Computed values

crystal, case, theory, remark, reaction energy of ligand uptake [eV]
"fluorinated alpha-Al2O3(0001), 15.3 F/nm²", "reaction Al* + F* + HBr(g) → AlBr* + HF(g) at a top Al atom (originally bonded to 3 O and 3 F), 1.37 nm^2 surface supercell", RPBE//r²SCAN+rVV10, not checked against measurements, 1.62